DFT results

With PBEsol + Kubo-Greenwood, we obtain for Ni randomly substituted for Si in orthorhombic Ni₂Si [Pnma] (19% of Si sites, equivalent to 6.2 per 100 total lattice sites, no thermal vibrations, isotropic average) (remark: not checked against measurements) a residual (zero-temperature) resistivity of 79.4 micro-ohm cm and a concentration-normalised residual resistivity of the defects of 13 μΩ cm per % of sites.
With LDA + Kubo-Greenwood on PBEsol geometries, we obtain for chemical (antisite) disorder in tetragonal Al₃Ta [I4/mmm] (D0_22 structure, long-range order parameter S = 0.00 (1 = ordered, 0 = random), static lattice, orientationally averaged) (remark: not checked against measurements; a cell changed shape, which a film might not allow) a residual (zero-temperature) resistivity of 123 micro-ohm cm.
With PBEsol + Kubo-Greenwood, we obtain for Si randomly substituted for Rh in cubic RhSi [P2₁3] (12% of Rh sites, equivalent to 6.2 per 100 total lattice sites, no thermal vibrations, isotropic average) (remark: not checked against measurements; may be somewhat high, as the method gives the perfect crystal a resistivity too; the host has few or slow carriers, so it may be off severalfold; the lattice partly rebuilt itself on relaxing; a cell changed shape, which a film might not allow; not fully relaxed) a residual (zero-temperature) resistivity of 280 micro-ohm cm and a concentration-normalised residual resistivity of the defects of 45 μΩ cm per % of sites.
Calculations on a-RhAl (liquid-quenched, without atomic vibrations) with PBEsol + Kubo-Greenwood (remark: the same calculation in r2SCAN missed its lab check on glasses; a learned potential made the glass) yield a ρ(T → 0) of 175 micro-ohm cm.
With r2SCAN + Kubo-Greenwood on PBEsol geometries, we obtain for randomly placed B atoms on Si sites in TiSi2 [Fddd] (6.2 per 100 lattice sites, or 9% of the Si sites, atoms at rest, averaged over directions) (remark: not checked against measurements) a residual (zero-temperature) resistivity of 19.0 micro-ohm cm and a concentration-normalised residual resistivity of the defects of 3.1 μΩ cm per % of sites.
Calculations on randomly placed Hf atoms on Al sites in HfAl [Cmcm] (6.2 per 100 lattice sites, or 12% of the Al sites, atoms at rest, averaged over directions) with LDA + Kubo-Greenwood on PBEsol geometries (remark: not checked against measurements) yield a residual (zero-temperature) resistivity of 119 micro-ohm cm and a concentration-normalised residual resistivity of the defects of 19 μΩ cm per % of sites.
Calculations on chemical (antisite) disorder in cubic Mo₃Al [Pm3̄n] (degree of long-range order η = 0.75, 1 for perfect order, 0 for a random alloy, no lattice vibrations, isotropic average) with LDA + Kubo-Greenwood on PBEsol geometries (remark: not checked against measurements) yield a residual (zero-temperature) resistivity of 116 micro-ohm cm.
With PBEsol + Kubo-Greenwood, we obtain for Al randomly substituted for Ti in tetragonal Al₃Ti [I4/mmm] (D0₂₂-type, defect concentration 25% on the titanium sublattice, 6.2 per 100 sites overall, no phonons, direction-averaged) (remark: not checked against measurements) a residual (zero-temperature) resistivity of 113 micro-ohm cm and a concentration-normalised residual resistivity of the defects of 18 μΩ cm per % of sites.
Calculations on chemical (antisite) disorder in tetragonal Os₂Al₃ [I4/mmm] (long-range order parameter 0.00, where 1 is ordered and 0 random, begun with parallel moments, atoms at rest, averaged over directions, two spin channels in parallel) with LDA + Kubo-Greenwood on PBEsol geometries (remark: not checked against measurements; spin mixing could raise it; the lattice partly rebuilt itself on relaxing; a cell changed shape, which a film might not allow) yield a residual (zero-temperature) resistivity of 276 micro-ohm cm.
Calculations on randomly placed Ru vacancies in RuSi [Pm-3m] (6.1 per 100 lattice sites, or 12% of the Ru sites, atoms at rest, averaged over directions) with PBEsol + Kubo-Greenwood (remark: not checked against measurements) yield a residual (zero-temperature) resistivity of 40.0 micro-ohm cm and a concentration-normalised residual resistivity of the defects of 6.5 μΩ cm per % of sites.
Calculations on randomly placed interstitial C atoms in WSi2 [I4/mmm] (3.2 per 100 lattice sites, atoms at rest, averaged over directions) with LDA + Kubo-Greenwood on PBEsol geometries (remark: not checked against measurements; the extrapolation to zero broadening is over 20% unsure; the cells have too few levels near the Fermi level for a sure extrapolation; the host has few or slow carriers, so it may be off severalfold; the interstitials may not be on their most stable site; another site could change it twofold or more) yield a residual (zero-temperature) resistivity of 108 micro-ohm cm and a concentration-normalised residual resistivity of the defects of 34 μΩ cm per % of sites.
With r2SCAN + Kubo-Greenwood on PBEsol geometries, we obtain for vacancies created by randomly removing Ti atoms in cubic TiC [Fm3̄m] (6% of Ti sites, equivalent to 2.9 per 100 total lattice sites, no thermal vibrations, isotropic average) (remark: not checked against measurements) a residual (zero-temperature) resistivity of 90.5 micro-ohm cm and a concentration-normalised residual resistivity of the defects of 31 μΩ cm per % of sites.
Calculations on randomly distributed H interstitials in cubic NiAl [Pm3̄m] (N_defects/N_sites = 11.8/100, static ions, directional average) with PBEsol + Kubo-Greenwood (remark: not checked against measurements) yield a residual (zero-temperature) resistivity of 15.3 micro-ohm cm and a concentration-normalised residual resistivity of the defects of 1.3 μΩ cm per % of sites.
With PBEsol + Kubo-Greenwood, we obtain for randomly distributed C interstitials in orthorhombic NiSi [Pnma] (defect-to-lattice-site ratio 12.0:100, initial position set by a DFT site search, no thermal displacements, directional average) (remark: not checked against measurements; the interstitials may not be on their most stable site; another site could change it twofold or more; a cell changed shape, which a film might not allow; not fully relaxed) a residual (zero-temperature) resistivity of 189 micro-ohm cm and a concentration-normalised residual resistivity of the defects of 16 μΩ cm per % of sites.
With r2SCAN + Kubo-Greenwood on PBEsol geometries, we obtain for Cl randomly substituted for C in cubic TaC [Fm3̄m] (12% of C sites, equivalent to 5.8 per 100 total lattice sites, no thermal vibrations, isotropic average) (remark: not checked against measurements) a residual (zero-temperature) resistivity of 76.6 micro-ohm cm and a concentration-normalised residual resistivity of the defects of 13 μΩ cm per % of sites.
Calculations on Si randomly substituted for W in hexagonal WC [P6̄m2] (24% of W sites, equivalent to 11.8 per 100 total lattice sites, no thermal vibrations, isotropic average) with r2SCAN + Kubo-Greenwood on PBEsol geometries (remark: not checked against measurements; the true value may be far higher, owing to localization; some light atoms bonded to each other) yield a residual (zero-temperature) resistivity of 438 micro-ohm cm and a concentration-normalised residual resistivity of the defects of 37 μΩ cm per % of sites.
With LDA + Kubo-Greenwood on PBEsol geometries, we obtain for randomly distributed N interstitials in hexagonal Ru [P6₃/mmc] (N_defects/N_sites = 6.2/100, static ions, directional average) (remark: not checked against measurements) a residual (zero-temperature) resistivity of 32.0 micro-ohm cm and a concentration-normalised residual resistivity of the defects of 5.1 μΩ cm per % of sites.
With PBEsol + Kubo-Greenwood, we obtain for vacancies created by randomly removing Si atoms in orthorhombic TiSi [Pnma] (12% of Si sites, equivalent to 6.2 per 100 total lattice sites, no thermal vibrations, isotropic average) (remark: not checked against measurements; may be somewhat high, as the method gives the perfect crystal a resistivity too; the host has few or slow carriers, so it may be off severalfold) a residual (zero-temperature) resistivity of 158 micro-ohm cm and a concentration-normalised residual resistivity of the defects of 25 μΩ cm per % of sites.
Calculations on a-Rh₈₀Al₂₀ (liquid-quenched, without atomic vibrations) with PBEsol + Kubo-Greenwood (remark: the same calculation in r2SCAN missed its lab check on glasses; one sample is partly crystalline; a learned potential made the glass) yield a ρ(T → 0) of 94.5 micro-ohm cm.
With LDA + Kubo-Greenwood on PBEsol geometries, we obtain for chemical (antisite) disorder in cubic RuAl [Pm3̄m] (degree of long-range order η = 0.51, 1 for perfect order, 0 for a random alloy, no lattice vibrations, isotropic average) (remark: not checked against measurements; run without spin, though such a defect may be magnetic) a residual (zero-temperature) resistivity of 222 micro-ohm cm.
With r2SCAN + Kubo-Greenwood on PBEsol geometries, we obtain for O randomly substituted for N in cubic TaN [Fm3̄m] (24% of N sites, equivalent to 12.0 per 100 total lattice sites, no thermal vibrations, isotropic average) (remark: not checked against measurements; the perfect host distorts too; part may come from the host's own distortion; the lattice partly rebuilt itself on relaxing; a cell changed shape, which a film might not allow) a residual (zero-temperature) resistivity of 192 micro-ohm cm and a concentration-normalised residual resistivity of the defects of 16 μΩ cm per % of sites.
With r2SCAN + Kubo-Greenwood on PBEsol geometries, we obtain for a-Ir₈₀C₂₀ (liquid-quenched, without atomic vibrations) (remark: this method missed its lab check on glasses; some light atoms bonded to each other; not fully relaxed; a learned potential made the glass) a ρ(T → 0) of 117 micro-ohm cm.
With r2SCAN + Kubo-Greenwood on PBEsol geometries, we obtain for amorphous Ir80Al20 (melt-quenched, atoms at rest) (remark: this method missed its lab check on glasses; a learned potential made the glass) a ρ(T → 0) of 122 micro-ohm cm.
With PBEsol + Kubo-Greenwood, we obtain for Si randomly substituted for Ir in cubic Ir [Fm3̄m] (N_defects/N_sites = 12.0/100, static ions, directional average) (remark: not checked against measurements) a residual (zero-temperature) resistivity of 57.2 micro-ohm cm and a concentration-normalised residual resistivity of the defects of 4.8 μΩ cm per % of sites.